{"compound": "(101) face of α-cristobalite (SiO₂) bearing 4.9 NH₂ per square nanometre", "system": "reaction N-H* + MgCp2 → N-Mg(C5H5)* + CpH (first ligand exchange), simulation box cross-sectional area: 1.63 nm2", "method": "HSE06-D3(BJ)//r²SCAN+rVV10", "remark": "the surface is metastable, as it has a lower form", "calculated gap of the thin slab with its surface states (before the step) [eV]": 6.05, "highest occupied level of the slab (before the step, relative to vacuum) [eV]": -6.70, "lowest unoccupied level of the slab (before the step, relative to vacuum) [eV]": -0.64, "calculated gap of the thin slab with its surface states (after the step, with any gaseous product gone) [eV]": 4.85, "highest occupied level of the slab (after the step, with any gaseous product gone, relative to vacuum) [eV]": -5.90, "lowest unoccupied level of the slab (after the step, with any gaseous product gone, relative to vacuum) [eV]": -1.05}
{"compound": "Ge(100)-2×1 with the dangling bond of every dimer atom saturated by one Br", "system": "etch step (*Ge)2(*GeBr)GeBr + HF(g) → (*Ge)2GeBrF + *GeHBr (HF breaking the Ge-Ge dimer bond), simulation box with 1.28 nm² in-plane area", "method": "HSE06-D3(BJ)//r²SCAN+rVV10", "remark": "its k-points omit Γ, so the gap may be too wide", "calculated gap of the thin slab with its surface states (before the step) [eV]": 1.64, "highest occupied level of the slab (before the step, relative to vacuum) [eV]": -6.29, "lowest unoccupied level of the slab (before the step, relative to vacuum) [eV]": -4.66, "calculated gap of the thin slab with its surface states (at the transition state) [eV]": 1.65, "calculated gap of the thin slab with its surface states (with the products adsorbed) [eV]": 1.65}